Simulation summary

Mn<sub>4</sub>IrSi<sub>3</sub>N<sub>8</sub> (P-4) by DFT-r2SCAN → V/N 11 Å³ per atom
YPtTiTe<sub>5</sub> (P2<sub>1</sub>/m) by r²SCAN+rVV10 (remark: the magnetic order is undecided) → net spin moment 0.1 μB per atom
SrW<sub>3</sub> (Cmcm) by DFT-r2SCAN (remark: the magnetic order is undecided) → net spin moment 0.0 μB per atom
ThZr<sub>5</sub>Ni<sub>2</sub> (Cm) by DFT-r2SCAN → bulk modulus 98 GPa